At the r²SCAN level, monoclinic Ru<sub>2</sub>Ir<sub>3</sub>Co<sub>2</sub> (C2/m) shows a formation energy of 0.06 eV per atom.
At the BEEF-vdW level, orthorhombic Au<sub>3</sub>SbBi<sub>2</sub> (Cmcm) (remark: doubtful: it includes the strain energy of another functional's geometry) shows a formation energy of 0.01 eV per atom.
According to MACE-MPA-0 (machine-learned potential), orthorhombic Hf<sub>2</sub>MoPtSi<sub>2</sub> (Pmc2<sub>1</sub>) has a formation energy of -0.88 eV per atom.
According to MACE-MPA-0 (machine-learned potential), tetragonal Ag<sub>8</sub>As (I4/mmm) has a formation energy of 0.04 eV per atom.
At the GGA-PBEsol level, tetragonal SrCo<sub>2</sub>Ga<sub>2</sub> (P4/nmm) shows a formation energy of -0.17 eV per atom.
According to GGA-PBEsol, vacancy-ordered double perovskite Rb2SnBr6 (Fm-3m) has a formation energy of -1.36 eV per atom.
At the LDA level, monoclinic Sr<sub>4</sub>SnPbS<sub>6</sub> (C2) shows a formation energy of -1.73 eV per atom.
According to r²SCAN, monoclinic Sc<sub>8</sub>Ir<sub>2</sub>Cu<sub>3</sub>AuIn<sub>2</sub> (Pm) has a formation energy of -0.65 eV per atom.
At the vdW-DF2 level, LuZnSn2 (P4/nmm) (remark: doubtful: it includes the strain energy of another functional's geometry) shows a formation energy of -0.10 eV per atom.
According to PET-MAD-S 1.6 (machine-learned potential), hexagonal Ca<sub>2</sub>AgAuAs<sub>2</sub> (P-6m2) has a formation energy of -0.92 eV per atom.
At the LDA level, CaMg2AsP (Cmmm) (remark: doubtful: it includes the strain energy of another functional's geometry) shows a formation energy of -0.77 eV per atom.
According to vdW-DF2, Au8Zn2Sn (C2/m) (remark: doubtful: it includes the strain energy of another functional's geometry) has a formation energy of 0.07 eV per atom.